Calculated properties

r²SCAN+rVV10 run on Bi4Te3Se3 (R3m) finished: density = 7.56 g/cc, E_compound − E_competing phases = 1 meV atom⁻¹, cohesive energy (E_coh) = 2.95 eV per atom
r²SCAN run on BiMgZnVO6 (P21/m, monoclinic) finished: net magnetization = 0.00 μB/atom